First-principles data

rhombohedral PdCo3Ti4 (space group R-3m), neutral antisite cobalt on the palladium sublattice (CoPd), supercell of 32 atoms
functional: DFT (r2SCAN)
average outward movement of the atoms coordinating the defect site: -0.039 Å
maximum displacement of a host atom from its unrelaxed position: 0.074 Å

orthorhombic CdZn2Te3(100) surface (space group Cmc21), 6.6 Å thin film
functional: HISS
calculated energy band gap: 3.19 eV

orthorhombic CdSiSbAs (space group I212121)
functional: DFT-PBEsol
average volume per atom: 26.7 A^3/atom

tetragonal Na2KCsTe2 (space group P4mm), arsenic substituting for tellurium (AsTe) (site 2 of 2), 1 out of 8
functional: hybrid DFT (HSE06)
calculated largest spacing between adjacent energy levels near the Fermi level: 1.627 eV
calculated highest occupied to lowest unoccupied eigenvalue gap: 0.000 eV
net magnetic moment of the simulation cell (spin only): 1 μ_B
largest single-site spin moment (m_max): 0.363 μ_B

V4Ru4Ni5 (space group I4/m), (100) surface, 9.2 Å film
functional: PET-OMat-S (machine-learned potential)
γ_surf: 2.79 J m-2

GdScGe (space group I4/mmm)
functional: MACE-MPA-0 (machine-learned potential)
average volume per atom: 23.7 A^3/atom

cubic Ag8Ca3 (space group Im-3m), gold substituting for silver (AuAg) (6-fold site), 1 out of 32
functional: PET-MAD-S 1.6 (machine-learned potential)
substitution energy: -0.59 eV

Ti2CrCN2 (space group Immm)
functional: MACE-MPA-0 (machine-learned potential)
average volume per atom: 9.2 A^3/atom

trigonal AlGa3As4 (space group P3m1), bismuth substituting for arsenic (BiAs) (site 1 of 4), 1 out of 16
functional: DFT (r2SCAN)
lattice parameter a: 4.029 Å
c-axis lattice parameter: 13.26 Å
average of the 4 shortest interatomic distances from the doping site: 2.628 Å
ΔV_atom/V_atom: 2.179 %

wurtzite CdSe(10-10) surface, 7.5 Å thin film
functional: HSE06@PBE
E_vac − E_VBM: 6.26 eV
experiment: CdSe (wurtzite, P63mc): ionisation energy 6.62 eV (photothreshold)

Bi4S5Se (space group C2/m), (010) surface, 8.1 Å film
functional: DFT (r2SCAN)
average nearest-neighbor distance: 2.580 Å
distance between the top and bottom atomic planes of the slab: 6.740 Å
minimum nearest-neighbour distance: 2.482 Å

SiS (space group Cmc21)
functional: DFT (LDA)
density of states within about 0.4 eV of the Fermi energy: 0.056 states/eV per atom

Ca5Bi3 (space group P63/mcm), As substituting for Bi, 1 in 12
functional: DFT (r2SCAN)
substitution energy: -0.50 eV

rhombohedral In5N2PAs2 (space group R3m)
functional: BEEF-vdW
calculated energy band gap: 0.00 eV

Zn3STe2 (space group Cc)
functional: PET-MAD-S 1.6 (machine-learned potential)
average volume per atom: 25.2 A^3/atom

Li2SrAsH (space group Cmcm), neutral Li interstitial, 40-atom cell
functional: SCAN
calculated largest spacing between adjacent energy levels near the Fermi level: 1.627 eV
calculated highest occupied to lowest unoccupied eigenvalue gap: 0.000 eV

orthorhombic NbSc2NaN4 (space group Fmm2)
functional: DFT-PBEsol
average volume per atom: 11.3 A^3/atom

ScSe2, neutral selenium vacancy (VSe) (4-fold site) in a sheet, supercell of 36 atoms
functional: hybrid DFT (HSE06)
vertical height h between the lowest and highest atoms: 3.357 Å
maximum displacement of a host atom from its unrelaxed position: 1.141 Å

Mn6FeCo (space group P4/mmm)
functional: vdW-DF-cx
density of states within about 0.4 eV of the Fermi energy: 1.510 states/eV per atom
largest single-site spin moment (m_max): 0.086 μ_B

triclinic AgCr3O8 (space group P-1), neutral chromium vacancy (VCr) (6-fold site), supercell of 36 atoms
functional: hybrid DFT (HSE06)
calculated largest spacing between adjacent energy levels near the Fermi level: 1.369 eV
calculated highest occupied to lowest unoccupied eigenvalue gap: 0.799 eV
net magnetic moment of the simulation cell (spin only): 3 μ_B
largest single-site spin moment (m_max): 2.410 μ_B

Ni2H (space group P-3m1), neutral C interstitial, 27-atom cell, Ni-rich
functional: r²SCAN+rVV10
formation enthalpy: 0.31 eV

AlCu2Ba, (11-20) thin film, thickness ≈ 13 Å, indices referred to the ordered cell, Sr substituted for the outermost Ba
functional: hybrid DFT (HSE06)
E_vac − E_F: 3.56 eV

orthorhombic SiSSe (space group Cmmm), arsenic substituting for selenium (AsSe), 1 out of 16
functional: r²SCAN+D3(BJ)
calculated largest spacing between adjacent energy levels near the Fermi level: 1.272 eV
calculated highest occupied to lowest unoccupied eigenvalue gap: 1.075 eV

fluorite-type Sn2Pt, calcium substituting for platinum (CaPt), 1 out of 8
functional: DFT (r2SCAN)
density of states within about 0.4 eV of the Fermi energy: 0.376 states/eV per atom

orthorhombic Co2NbScSb2(100) surface (space group Pmn21), 10.5 Å thin film
functional: hybrid DFT (HSE06)
average nearest-neighbor distance: 2.454 Å
distance between the top and bottom atomic planes of the slab: 8.752 Å
minimum nearest-neighbour distance: 2.313 Å

monoclinic VMn7B8 (space group Cc), two widely spaced dopants
functional: r²SCAN+rVV10
density of states within about 0.4 eV of the Fermi energy: 0.409 states/eV per atom
spin polarization near E_F: 17.00 %
net magnetic moment of the simulation cell (spin only): 29.63 μ_B
largest single-site spin moment (m_max): 2.332 μ_B

rhombohedral Ti5C4N (space group R-3m), phosphorus substituting for carbon (PC) (site 2 of 2), 1 out of 16
functional: HSE12
density of states within about 0.4 eV of the Fermi energy: 0.172 states/eV per atom

tetragonal Pd14MnHf (space group P4/mmm), neutral palladium vacancy (VPd) (site 1 of 5), supercell of 32 atoms
functional: DFT-PBEsol
remark: doubtful: the average over energy may be far from the value at the Fermi level itself, and can even change the other way
density of states within about 0.4 eV of the Fermi energy: 1.063 states/eV per atom

hexagonal CeBaN2(11-20) surface (space group P63/mmc), 7.3 Å thin film
functional: hybrid DFT (HSE06)
calculated minimum vertical band gap: 1.302 eV

rhombohedral Ga8InAg6 (space group R-3), neutral antisite gallium on the silver sublattice (GaAg), supercell of 30 atoms
functional: r²SCAN+rVV10
density of states within about 0.4 eV of the Fermi energy: 0.277 states/eV per atom

rhombohedral CoFe4Ge2 (space group R-3m), neutral antisite cobalt on the iron sublattice (CoFe) (next to 3 Co, 7 Fe and 4 Ge), supercell of 28 atoms
functional: DFT-PBEsol
density of states within about 0.4 eV of the Fermi energy: 0.619 states/eV per atom
spin polarization near E_F: 1.50 %
net magnetic moment of the simulation cell (spin only): 34.33 μ_B
largest single-site spin moment (m_max): 2.373 μ_B

α-HGaO2(010) surface, 5.9 Å thin film
functional: r²SCAN+D3(BJ)
CBM depth below vacuum: 4.04 eV